Pb4Sn2Se3Te3 [P1], neutral Cu interstitial, 24-atom cell, from the pure elements by PET-OMAD-S (machine-learned potential) => E_f 0.72 eV
Pb4CdSTe4 [R-3m, rhombohedral], (11-20) surface plane, film thickness 4.4 Å by r²SCAN => E_vac − E_CBM 3.47 eV
Sc3Ga4Ge2 [P-62m], (10-10) surface, 17.8 Å film by HSE06 (remark: doubtful: it includes the strain energy of another functional's geometry) => surface energy per unit area 0.95 J m-2
TaSn [P213, cubic], (0 0 1) surface plane, film thickness 5.4 Å by HSE06 => DOS within ~0.2 eV of EF 0.513 states/eV per atom